DFT results

1. In3Al2BAs6 [Cm]: HSE06 hybrid DFT density 5.002 g/cm3, mean nearest-neighbour distance 2.392 angstrom, unit-cell edge length a 21.05 angstrom, b lattice parameter 4.047 angstrom, lattice parameter c 7.082 angstrom, β angle of the conventional unit cell 109.1 deg
2. TaRhCu4 [F-43m]: r2SCAN meta-GGA density 11.85 g/cm3, mean nearest-neighbour distance 2.503 angstrom, unit-cell edge length a 6.707 angstrom, mean bond length at the Cu site for 6-fold coordination 2.371 angstrom
3. Au7CdAg2 [C2/m]: r2SCAN meta-GGA density 16.01 g/cm3, mean nearest-neighbour distance 2.897 angstrom, mean bond length at the Ag site for 12-fold coordination 2.918 angstrom, mean bond length at the Cd site for 12-fold coordination 2.934 angstrom
4. Rh4Bi3PS4 [R3]: HSE06 hybrid DFT density 9.053 g/cm3, mean nearest-neighbour distance 2.404 angstrom, unit-cell edge length a 8.465 angstrom, lattice parameter c 10.62 angstrom, mean bond length at the Bi site for 4-fold coordination 2.620 angstrom, mean bond length at the P site for 4-fold coordination 2.351 angstrom
5. SrAgAlGa5 [P4mm]: r2SCAN meta-GGA density 5.796 g/cm3, mean nearest-neighbour distance 2.708 angstrom, unit-cell edge length a 4.556 angstrom, lattice parameter c 7.881 angstrom, mean bond length at the Al site for 5-fold coordination 2.607 angstrom, mean bond length at the Ga site for 5-fold coordination 2.649 angstrom
6. Cs2PbCd2Se4 [C2/m]: HSE06 hybrid DFT density 5.550 g/cm3, mean nearest-neighbour distance 2.922 angstrom, unit-cell edge length a 16.86 angstrom, b lattice parameter 4.462 angstrom, lattice parameter c 8.509 angstrom, β angle of the conventional unit cell 108.7 deg
7. Mg2NiSO3 [Amm2]: r2SCAN meta-GGA density 4.022 g/cm3, mean nearest-neighbour distance 1.991 angstrom, unit-cell edge length a 2.955 angstrom, b lattice parameter 9.067 angstrom, lattice parameter c 5.774 angstrom, mean bond length at the O site for 4-fold coordination 2.039 angstrom
8. LaScCu2Ni2 [P-3m1]: r2SCAN meta-GGA density 6.817 g/cm3, mean nearest-neighbour distance 2.591 angstrom, unit-cell edge length a 4.152 angstrom, lattice parameter c 6.990 angstrom, mean bond length at the Cu site for 7-fold coordination 2.603 angstrom, mean bond length at the Ni site for 7-fold coordination 2.600 angstrom
9. AuBe5-type UNi5: DFT (PBEsol) density 11.92 g/cm3, mean nearest-neighbour distance 2.482 angstrom, unit-cell edge length a 6.666 angstrom, mean bond length at the Ni site for 6-fold coordination 2.438 angstrom [measured: density = 11.31 g/cm³ (face-centered cubic), a = 6.783 Å (PdBe5 type)]
10. InGa3As4 [Amm2]: HSE06 hybrid DFT (remark: doubtful: two programs disagree under PBEsol) density 5.048 g/cm3
11. Hf2Ti2Ni4SiGe3 [Cm]: HSE06 hybrid DFT density 8.419 g/cm3, mean nearest-neighbour distance 2.422 angstrom, unit-cell edge length a 13.36 angstrom, b lattice parameter 4.019 angstrom, lattice parameter c 6.961 angstrom, β angle of the conventional unit cell 100.0 deg
12. CdSbO3 [R3]: r2SCAN meta-GGA density 6.929 g/cm3, mean nearest-neighbour distance 2.083 angstrom, unit-cell edge length a 5.668 angstrom, lattice parameter c 14.58 angstrom, mean bond length at the Sb site for 6-fold coordination 2.150 angstrom